Q: What does r2SCAN molecular dynamics give for the Si PKA in SiO2 (α-quartz form, 0 K, 180-atom system, one knock-on event transferring 32.6 eV in the [-0.41 0.18 0.24 -1] direction to an atom with 4 bonded O neighbours, aimed 51° away from one, initial line of flight missing the O site 1.1 Å ahead by 1.2 Å)?
A: The E_kin of the PKA at 413.59 fs is 0.00 eV.

Q: What does r2SCAN molecular dynamics give for the Hf PKA in HfO2 (hafnium oxide) (monoclinic (baddeleyite), β = 99° with a < b < c, 7-coordinated by O, N = 192, T = 0 K, recoil direction d = [-1 0.71 -0.52], 22° from the direction to a bonded neighbour, 0.8 Å miss distance from the O atom 4.9 Å ahead, one trajectory, recoil energy 32.6 eV)?
A: The E_kin of the PKA at 92.64 fs is 1.24 eV, the E_kin of the PKA at 139.06 fs is 0.26 eV, the E_kin of the PKA at 205.8 fs is 0.16 eV, the E_kin of the PKA at 310.79 fs is 1.01 eV, the E_kin of the PKA at 464.54 fs is 1.41 eV and the E_kin of the PKA at 697.03 fs is 0.02 eV.

Task: estimate the r2SCAN molecular dynamics result for the Al PKA in AlAs (aluminum arsenide) (No. 216) (144-atom simulation box at 0 K, individual trajectory at recoil energy 10.9 eV, 4 bonded As neighbours, impulse along [-1 1 0.2] at 43° to the direction towards one of them, Al atom 4.0 Å forward along the recoil axis and 0.6 Å off it).
Answer: E_kin of the PKA at 36.42 fs 4.27 eV, E_kin of the PKA at 55.71 fs 1.68 eV, E_kin of the PKA at 81.09 fs 0.76 eV, E_kin of the PKA at 120.01 fs 0.78 eV, E_kin of the PKA at 183.22 fs 0.36 eV and E_kin of the PKA at 270.87 fs 0.07 eV

Task: estimate the r2SCAN molecular dynamics result for the Mo PKA in MoS2 (molybdenum sulfide) (2H phase, one run with a 15.7 eV PKA bonded to 6 S atoms, 150-atom cell at 0 K, r2SCAN+rVV10 lattice constants, PKA launched ~3° off [0001] and 48° from the vector to a bonded neighbour, aimed 0.2 Å wide of the S atom 4.7 Å in front).
Answer: E_kin of the PKA at 7.09 fs 13.67 eV, E_kin of the PKA at 9.24 fs 12.45 eV, E_kin of the PKA at 13.87 fs 9.52 eV, E_kin of the PKA at 22.34 fs 5.31 eV, E_kin of the PKA at 32.88 fs 3.03 eV and E_kin of the PKA at 44.96 fs 2.31 eV